{"formula": "HF2⁻ attack on a Si(OH)F2-OSiH3 cluster representing SiO2 with Si–O bond rupture in aqueous medium", "case": "4 additional explicit water molecules, 1 M etchant, associative mechanism", "xc": "ωB97M-V/C-PCM//B3LYP-D4", "remark": "this method missed its lab check; the change with temperature is unreliable", "log10 of the Eyring rate per bond in s⁻¹ (80 °C, 1 mol/L of etchant)": 6.7}